LaY<sub>2</sub> (No. 187) by PET-OMat-S (machine-learned potential) → bulk modulus 32 GPa
Ti3IrSi4 (Pm) by DFT-LDA → bulk modulus 178 GPa
Ag3Pd (Pm-3m) by MACE-MPA-0 (machine-learned potential) → bulk modulus 100 GPa
YSc<sub>2</sub>AlN<sub>4</sub> (No. 12) by PET-OMAD-S (machine-learned potential) → bulk modulus 189 GPa
HfTa<sub>3</sub>Nb<sub>2</sub>N<sub>6</sub> (No. 8) by SevenNet-0 (machine-learned potential) → bulk modulus 307 GPa
BaSrTiPbO<sub>6</sub> (No. 25) by SevenNet-0 (machine-learned potential) → bulk modulus 90 GPa
ordered In<sub>0.75</sub>Ga<sub>0.25</sub>As<sub>0.5</sub>Sb<sub>0.5</sub> (No. 42) by GGA-PBE → bulk modulus 44 GPa
ordered Mg<sub>0.5</sub>Zn<sub>0.5</sub>SnO<sub>3</sub> (No. 146) by rigid-ion Morse (force field) → bulk modulus 149 GPa
ordered K<sub>0.5</sub>Na<sub>2.5</sub>AuO (No. 139) by GGA-PBEsol → bulk modulus 32 GPa
TaSnSe4 (P2/m) by DFT-LDA → bulk modulus 45 GPa
ordered AlAs<sub>0.75</sub>P<sub>0.25</sub> (No. 215) by GFN1-xTB (tight binding) → bulk modulus 68 GPa
ordered Hf<sub>0.5</sub>Ti<sub>0.5</sub>GeSi (No. 5) by PET-OMat-S (machine-learned potential) → bulk modulus 121 GPa